We ran HSE12s on a neutral In-site vacancy (V(In)) (site 2 of 2) in In2NAs (Pmc21) (32-atom simulation cell) and found that its DOS near E_F (about ±0.4 eV) is 0.179 states/eV per atom.